Simulation summary

| Crystal | Symmetry | Theory | Remark | Magnetization M [Bohr magnetons per atom] |
|---|---|---|---|---|
| alpha-B | R-3m | r2SCAN+rVV10 | - | 0.00 |
| Ga15Sn8IrO32 | P1, triclinic | r2SCAN meta-GGA | - | 0.00 |
| Cr47FeC48 | P-62m, hexagonal | r2SCAN meta-GGA | - | 0.00 |
| Mn3FeCo4 | P4/mmm, tetragonal | OFR2 | - | 2.12 |
| Ba2Zr6BCl17 | I4/m | r2SCAN+rVV10 | - | 0.00 |
| Rh5Sn | Cmmm, orthorhombic | r2SCAN meta-GGA | - | 0.00 |
| Hf4Al3C6 | P63/mmc, hexagonal | r2SCAN meta-GGA | - | 0.00 |
| Al2TeSe2 | Cc | r2SCAN meta-GGA | - | 0.00 |
| Cs3In2I7 | C2/m, monoclinic | r2SCAN+rVV10 | - | 0.00 |
| ordered CuIn0.5Ga0.5Se2 | I-4, tetragonal | r2SCAN meta-GGA | - | 0.00 |
| Ac6OsO12 | R-3, rhombohedral | r2SCAN meta-GGA | the magnetic order is undecided | 0.11 |
| MnPtAl | P63/mmc, hexagonal | r2SCAN meta-GGA | - | 1.34 |
| ZnSnC8O8N12H20Cl4 | P-1, triclinic | HSE06+D3 | - | 0.00 |
| orthorhombic SrSnO3 | Pnma, orthorhombic | HSE06 hybrid DFT | - | 0.00 |
| Sc35AlSb18P18 | P3m1 | r2SCAN meta-GGA | - | 0.00 |
| Ta12Al3C8 | P63/mcm, hexagonal | r2SCAN meta-GGA | - | 0.00 |
| Ni3O2(BO3) | Pbam, orthorhombic | HSE06 hybrid DFT | the magnetic order is undecided | 0.33 |
| Zn16Ta7SbN24 | Pm, monoclinic | r2SCANh | - | 0.00 |
| Pb4InTe5 | C2/m, monoclinic | r2SCAN+rVV10 | - | 0.00 |
| Ca3Ni2Ge3 | Cmcm, orthorhombic | r2SCAN meta-GGA | - | 0.00 |
| CaCu16Cd7Sn8S32 | I-42m, tetragonal | r2SCANh | - | 0.00 |
| BaCu9Sn4 | I4/mcm | r2SCAN meta-GGA | - | 0.00 |
| ScGa7Se20 | Cm, monoclinic | rev-vdW-DF2 | - | 0.00 |
| Mn4Fe3Al | R-3m, rhombohedral | r2SCAN meta-GGA | - | 1.59 |
| CaMg6Ga2 | P4/mmm, tetragonal | r2SCAN meta-GGA | - | 0.00 |
| Ba3GeCl2 | Immm | r2SCAN+rVV10 | - | 0.00 |
| TlCu3S3 | Pm-3n, cubic | r2SCAN meta-GGA | - | 0.00 |
| AgAl | P-6m2 | r2SCAN meta-GGA | - | 0.00 |
| wurtzite MgS | P63mc | r2SCAN meta-GGA | - | 0.00 |
| LaNbO4 | I41/a | HSE06 hybrid DFT | - | 0.00 |
| CeAgSn | P63mc, hexagonal | r2SCAN meta-GGA | - | 0.00 |
| AuZnAl | Fddd, orthorhombic | r2SCAN meta-GGA | - | 0.00 |